Relaxed structures from a DFT study of Mg on Ga's site next to interstitial H in GaP (F-43m)

They can include metastable forms, forms that only their symmetry keeps from distorting, and reference structures, such as a clean host or a free molecule. Many lattices were held, and may come from another functional. Learned potentials proposed many of the starting structures, and made any amorphous part.

A supercell with the defect (107 Ga, 1 H, 1 Mg and 108 P atoms), relaxed in r2SCAN:
217
Lattice="0 0 16.3558 0 16.3559 0 -16.3559 0 0" pbc="T T T"
Ga -5.449 0.001 0.003
Ga -8.176 2.728 0
Ga -13.604 2.762 0.007
Ga -0.002 5.449 0.003
Ga -10.888 5.468 0.001
Ga -5.47 5.47 0.002
Ga -13.629 8.176 0.001
Ga -8.185 8.184 0
Ga -2.728 8.176 0
Ga -10.904 10.904 0.001
Ga -5.468 10.887 0.001
Ga -8.176 13.629 0.001
Ga -2.762 13.603 0.007
Ga -13.603 13.603 0.065
Mg -0.306 0.305 0.375
P -9.54 1.365 1.364
P -4.078 1.359 1.362
P -12.238 4.116 1.364
P -6.815 4.09 1.365
P -1.359 4.077 1.362
P -14.993 6.815 1.364
P -9.533 6.824 1.366
P -4.09 6.815 1.365
P -12.269 9.542 1.363
P -6.824 9.533 1.366
P -1.365 9.54 1.364
P -4.116 12.238 1.364
P -15.012 12.262 1.382
P -9.543 12.269 1.363
P -12.262 15.012 1.382
P -6.815 14.993 1.364
P -14.869 1.461 1.463
P -1.462 14.868 1.464
Ga -8.177 0 2.727
Ga -10.9 2.73 2.73
Ga -5.446 2.722 2.721
Ga -2.722 5.445 2.721
Ga -13.624 5.457 2.727
Ga -8.176 5.453 2.727
Ga -10.902 8.181 2.726
Ga -5.453 8.176 2.727
Ga 0 8.177 2.727
Ga -13.63 10.901 2.732
Ga -8.181 10.902 2.726
Ga -2.73 10.9 2.73
Ga -10.901 13.63 2.732
Ga -5.458 13.624 2.727
Ga -13.603 0.019 2.776
Ga -16.317 2.764 2.764
Ga -0.019 13.603 2.777
Ga -2.764 16.317 2.763
P -12.235 1.371 4.125
P -6.815 1.365 4.089
P -1.359 1.359 4.076
P -14.982 4.126 4.126
P -9.537 4.093 4.091
P -4.087 4.087 4.086
P -12.262 6.82 4.09
P -6.814 6.814 4.091
P -1.365 6.815 4.089
P -14.994 9.538 4.093
P -9.541 9.541 4.09
P -4.093 9.537 4.091
P -1.371 12.234 4.125
P -12.268 12.268 4.091
P -6.82 12.262 4.09
P -14.992 14.992 4.098
P -9.538 14.994 4.093
P -4.126 14.982 4.126
Ga -2.721 2.721 5.444
Ga -10.884 0.002 5.472
Ga -5.471 0.002 5.47
Ga -0.003 0.003 5.452
Ga -13.623 2.733 5.462
Ga -8.175 2.729 5.451
Ga -5.45 5.45 5.45
Ga -10.901 5.455 5.452
Ga -0.002 5.471 5.47
Ga -13.628 8.178 5.452
Ga -8.177 8.177 5.452
Ga -2.729 8.175 5.451
Ga -10.903 10.903 5.451
Ga -5.455 10.901 5.452
Ga -0.002 10.884 5.472
Ga -13.63 13.63 5.456
Ga -8.178 13.627 5.452
Ga -2.733 13.623 5.462
P -14.993 1.365 6.815
P -9.528 1.369 6.825
P -4.089 1.365 6.814
P -12.261 4.097 6.821
P -6.813 4.09 6.814
P -1.365 4.089 6.814
P -14.989 6.824 6.823
P -9.539 6.816 6.816
P -4.091 6.812 6.814
P -12.264 9.54 6.813
P -6.816 9.539 6.816
P -1.369 9.528 6.825
P -14.992 12.262 6.817
P -9.54 12.264 6.813
P -4.097 12.261 6.821
P -12.263 14.992 6.817
P -6.824 14.989 6.823
P -1.365 14.993 6.815
Ga -13.627 0.002 8.174
Ga -8.172 0.002 8.178
Ga -2.728 0 8.177
Ga -10.899 2.732 8.177
Ga -5.45 2.728 8.176
Ga 0 2.728 8.177
Ga -2.728 5.449 8.176
Ga -13.627 5.456 8.18
Ga -8.176 5.453 8.177
Ga -10.902 8.178 8.178
Ga -5.453 8.176 8.177
Ga -0.002 8.172 8.178
Ga -13.628 10.9 8.174
Ga -8.178 10.902 8.178
Ga -2.732 10.899 8.177
Ga -10.9 13.628 8.174
Ga -5.457 13.626 8.18
Ga -0.002 13.627 8.174
P -12.263 1.367 9.535
P -6.817 1.367 9.535
P -1.364 1.364 9.54
P -14.993 4.095 9.537
P -9.539 4.093 9.542
P -4.09 4.09 9.54
P -12.264 6.818 9.543
P -6.815 6.815 9.54
P -1.367 6.817 9.535
P -14.988 9.528 9.528
P -9.54 9.54 9.541
P -4.093 9.539 9.542
P -12.26 12.26 9.532
P -6.818 12.264 9.543
P -1.367 12.263 9.535
P -14.993 14.992 9.534
P -9.528 14.988 9.528
P -4.095 14.993 9.537
Ga -10.875 0.008 10.874
Ga -5.463 0.001 10.893
Ga 0.001 -0.001 10.896
Ga -13.627 2.733 10.896
Ga -8.175 2.73 10.901
Ga -2.727 2.727 10.904
Ga -10.902 5.454 10.904
Ga -5.452 5.452 10.902
Ga -0.001 5.464 10.893
Ga -13.629 8.177 10.905
Ga -8.177 8.177 10.903
Ga -2.73 8.175 10.901
Ga -10.902 10.902 10.903
Ga -5.454 10.902 10.904
Ga -0.008 10.875 10.874
Ga -13.625 13.625 10.882
Ga -8.177 13.628 10.905
Ga -2.733 13.627 10.896
P -4.109 1.363 12.247
P -1.363 4.109 12.247
P -14.983 12.222 12.217
P -12.222 14.983 12.217
P -14.998 1.373 12.256
P -9.535 1.366 12.263
P -12.266 4.091 12.266
P -6.816 4.092 12.264
P -14.992 6.816 12.265
P -9.541 6.817 12.267
P -4.092 6.816 12.264
P -12.264 9.541 12.267
P -6.817 9.541 12.267
P -1.366 9.535 12.263
P -9.541 12.264 12.267
P -4.091 12.266 12.266
P -6.816 14.992 12.265
P -1.373 14.998 12.256
Ga -13.546 0.034 13.535
Ga -0.035 13.546 13.535
Ga -8.175 0.002 13.628
Ga -2.752 0.01 13.617
Ga -10.897 2.731 13.626
Ga -5.455 2.727 13.626
Ga -0.01 2.752 13.617
Ga -13.629 5.454 13.63
Ga -8.177 5.454 13.628
Ga -2.728 5.455 13.626
Ga -10.903 8.178 13.629
Ga -5.454 8.177 13.628
Ga -0.002 8.175 13.628
Ga -13.631 10.895 13.629
Ga -8.178 10.903 13.629
Ga -2.731 10.897 13.626
Ga -10.895 13.631 13.629
Ga -5.454 13.629 13.63
P -14.818 14.818 14.768
P -1.433 1.434 14.908
P -12.262 1.369 14.991
P -6.814 1.364 14.994
P -14.99 4.093 14.992
P -9.537 4.093 14.992
P -4.121 4.121 14.987
P -12.264 6.818 14.992
P -6.827 6.827 14.991
P -1.364 6.814 14.993
P -14.994 9.538 14.993
P -9.545 9.545 14.991
P -4.093 9.537 14.992
P -12.27 12.27 14.994
P -6.818 12.264 14.992
P -1.37 12.262 14.991
P -9.538 14.994 14.993
P -4.093 14.99 14.992
H -15.738 15.74 15.295
Ga -2.755 2.755 16.322
Ga -10.9 0.003 16.353
Ga -0.003 10.9 16.353

A supercell with the defect (107 Ga, 1 Mg and 108 P atoms, charge -1), relaxed in r2SCAN:
216
Lattice="0 0 16.3558 0 16.3559 0 -16.3559 0 0" pbc="T T T"
Ga -10.912 0.001 0
Ga -5.443 -0.001 0
Ga -13.622 2.735 0.026
Ga -8.178 2.726 0
Ga -0.001 5.443 0.002
Ga -10.894 5.463 0.002
Ga -13.631 8.178 0.001
Ga -8.178 8.179 0
Ga -2.725 8.178 0
Ga -5.462 10.894 0.001
Ga 0 10.912 0
Ga -8.178 13.631 0
Ga -2.736 13.62 0.024
Mg 0.001 16.353 0.001
P -14.937 1.417 1.419
P -9.542 1.363 1.363
P -4.082 1.364 1.362
P -12.247 4.109 1.363
P -6.815 4.09 1.364
P -1.364 4.079 1.363
P -14.994 6.814 1.363
P -9.535 6.822 1.366
P -4.09 6.815 1.364
P -12.266 9.541 1.364
P -6.821 9.536 1.366
P -1.363 9.542 1.363
P -4.109 12.246 1.363
P -14.994 12.274 1.363
P -9.541 12.266 1.364
P -1.421 14.934 1.42
P -12.273 14.994 1.362
P -6.814 14.993 1.363
Ga -13.62 0.026 2.735
Ga -8.178 0.001 2.725
Ga -16.33 2.735 2.735
Ga -10.904 2.729 2.728
Ga -5.446 2.72 2.721
Ga -2.72 5.446 2.719
Ga -13.628 5.452 2.727
Ga -8.177 5.452 2.727
Ga -10.905 8.18 2.727
Ga -5.451 8.177 2.727
Ga 0 8.178 2.725
Ga -13.636 10.91 2.721
Ga -8.18 10.905 2.727
Ga -2.728 10.904 2.729
Ga -10.91 13.636 2.721
Ga -5.452 13.628 2.728
Ga -0.025 13.62 2.737
Ga -2.736 16.331 2.735
P -12.246 1.364 4.109
P -6.816 1.365 4.09
P -1.363 1.363 4.08
P -14.993 4.11 4.109
P -9.539 4.091 4.091
P -4.087 4.088 4.087
P -12.265 6.817 4.091
P -6.814 6.815 4.09
P -1.364 6.816 4.089
P -14.992 9.541 4.09
P -9.542 9.542 4.09
P -4.091 9.538 4.091
P -1.364 12.247 4.11
P -12.269 12.269 4.088
P -6.817 12.265 4.091
P -14.993 14.994 4.08
P -9.541 14.992 4.09
P -4.109 14.993 4.109
Ga 0 0 5.442
Ga -2.72 2.72 5.446
Ga -5.449 5.45 5.449
Ga -10.906 10.906 5.45
Ga -13.636 13.636 5.446
Ga -10.893 0.002 5.463
Ga -5.462 -0.001 5.462
Ga -13.628 2.728 5.451
Ga -8.177 2.727 5.452
Ga -10.904 5.452 5.452
Ga 0.002 5.463 5.462
Ga -13.629 8.179 5.451
Ga -8.178 8.178 5.452
Ga -2.727 8.177 5.451
Ga -5.452 10.904 5.452
Ga -0.001 10.894 5.462
Ga -8.18 13.629 5.451
Ga -2.728 13.629 5.452
P -14.993 1.363 6.813
P -9.535 1.367 6.821
P -4.089 1.364 6.815
P -12.265 4.091 6.817
P -6.814 4.091 6.814
P -1.364 4.09 6.815
P -14.99 6.822 6.821
P -9.54 6.816 6.816
P -4.09 6.815 6.814
P -12.266 9.542 6.814
P -6.815 9.54 6.815
P -1.366 9.535 6.821
P -14.992 12.267 6.815
P -9.542 12.266 6.814
P -4.091 12.265 6.817
P -12.266 14.992 6.815
P -6.821 14.991 6.82
P -1.363 14.994 6.813
Ga -13.631 0 8.178
Ga -8.178 0.001 8.178
Ga -2.725 0 8.178
Ga -10.905 2.727 8.179
Ga -5.451 2.727 8.177
Ga 0 2.725 8.178
Ga -13.629 5.452 8.179
Ga -8.178 5.452 8.178
Ga -2.726 5.451 8.177
Ga -10.904 8.178 8.178
Ga -5.451 8.178 8.178
Ga 0 8.178 8.178
Ga -13.63 10.905 8.177
Ga -8.178 10.904 8.178
Ga -2.727 10.905 8.179
Ga -10.905 13.63 8.176
Ga -5.451 13.63 8.179
Ga 0 13.631 8.178
P -12.267 1.364 9.541
P -6.821 1.366 9.535
P -1.362 1.362 9.542
P -14.992 4.09 9.54
P -9.541 4.09 9.542
P -4.09 4.09 9.539
P -12.266 6.814 9.542
P -6.815 6.815 9.541
P -1.365 6.821 9.535
P -14.99 9.535 9.535
P -9.541 9.54 9.541
P -4.09 9.541 9.542
P -12.265 12.265 9.539
P -6.815 12.266 9.541
P -1.364 12.267 9.541
P -14.993 14.993 9.542
P -9.535 14.99 9.535
P -4.09 14.992 9.54
Ga -10.894 -0.001 10.893
Ga -5.462 0.002 10.894
Ga 0 -0.001 10.913
Ga -13.636 2.721 10.909
Ga -8.179 2.727 10.905
Ga -2.727 2.727 10.905
Ga -10.906 5.449 10.906
Ga -5.452 5.452 10.904
Ga -0.002 5.462 10.894
Ga -13.63 8.176 10.905
Ga -8.178 8.178 10.904
Ga -2.727 8.179 10.905
Ga -10.904 10.904 10.904
Ga -5.45 10.906 10.906
Ga 0.001 10.894 10.893
Ga -13.628 13.629 10.904
Ga -8.177 13.629 10.904
Ga -2.72 13.637 10.91
P -4.108 1.362 12.248
P -1.363 4.108 12.248
P -14.993 12.247 12.247
P -12.247 14.993 12.247
P -14.993 1.362 12.273
P -9.541 1.364 12.266
P -12.269 4.088 12.269
P -6.817 4.091 12.265
P -14.992 6.815 12.266
P -9.542 6.814 12.266
P -4.09 6.816 12.266
P -12.265 9.539 12.265
P -6.814 9.541 12.265
P -1.364 9.54 12.266
P -9.539 12.265 12.264
P -4.088 12.268 12.268
P -6.816 14.992 12.266
P -1.363 14.993 12.275
Ga -8.178 0 13.63
Ga -2.734 0.025 13.622
Ga -10.91 2.721 13.636
Ga -5.451 2.727 13.628
Ga -0.024 2.733 13.622
Ga -13.636 5.446 13.637
Ga -8.179 5.451 13.629
Ga -2.727 5.451 13.629
Ga -10.905 8.177 13.629
Ga -5.451 8.179 13.629
Ga 0 8.177 13.631
Ga -13.628 10.904 13.628
Ga -8.177 10.905 13.628
Ga -2.721 10.909 13.635
Ga -16.33 13.621 13.62
Ga -10.905 13.628 13.628
Ga -5.447 13.635 13.635
Ga -13.621 16.331 13.621
P -1.416 1.416 14.936
P -14.936 14.936 14.937
P -12.275 1.363 14.994
P -6.814 1.363 14.993
P -14.995 4.082 14.994
P -9.541 4.09 14.992
P -4.109 4.108 14.993
P -12.266 6.816 14.992
P -6.821 6.821 14.99
P -1.363 6.813 14.994
P -14.993 9.542 14.993
P -9.535 9.535 14.99
P -4.09 9.54 14.991
P -12.247 12.247 14.992
P -6.816 12.266 14.991
P -1.363 12.273 14.993
P -9.542 14.993 14.993
P -4.083 14.992 14.992
Ga -2.733 2.732 16.329
Ga -13.621 13.621 16.331
Ga -5.462 5.462 16.354
Ga -10.894 10.894 16.354
